Simulation summary

formula, symmetry, system, method, remark, result
Sr2RhTaO6, I4/m, "V on Rh's site, in the growth that favours it most", r2SCAN with HSE06 band edges, -, formation energy with Fermi level at valence band top (charge +2) -1.49 eV; formation energy with Fermi level at valence band top (charge +1) -0.27 eV
Ba₄Ta₂O₉, "P6₃/m, No. 176", "W_Ta, in the growth that favours it most", r2SCAN with HSE06 band edges, further charges may be stable, formation energy with Fermi level at valence band top (charge +1) -3.22 eV; formation energy with Fermi level at valence band top (charge 0) 0.97 eV; formation energy with Fermi level at valence band top (charge -1) 5.61 eV
BaLa₂Sc₂O₇, "P4₂/mnm, No. 136", "Y_Ba, in the growth that favours it most", r2SCAN with HSE06 band edges, further charges may be stable, formation energy with Fermi level at valence band top (charge +1) -2.49 eV
cation-ordered wurtzite Zn₃WN₄, -, "Mn_Zn, site 4b at 0.25 0.33 0.5, in equilibrium with the phases into which the crystal would decompose", r2SCAN with HSE06 band edges, -, formation energy with Fermi level at valence band top (charge +2) -1.31 eV; formation energy with Fermi level at valence band top (charge +1) -0.66 eV; formation energy with Fermi level at valence band top (charge 0) 0.34 eV
Ca₃Al₂As₄, "C2/c, No. 15", "Hᵢ, in the growth that favours it most", r2SCAN with HSE06 band edges, -, formation energy with Fermi level at valence band top (charge -1) 1.78 eV
Li₂HfO₃, "C2/c, No. 15", "Mn_Hf, in the growth that favours it most", r2SCAN with HSE06 band edges, further charges may be stable, formation energy with Fermi level at valence band top (charge +1) -0.15 eV; formation energy with Fermi level at valence band top (charge 0) 0.51 eV
Ba₂GaNbO₆, "Fm-3m, No. 225", "La_Ba, in the growth that favours it most", r2SCAN with HSE06 band edges, further charges may be stable, formation energy with Fermi level at valence band top (charge +1) -3.11 eV; formation energy with Fermi level at valence band top (charge 0) 1.07 eV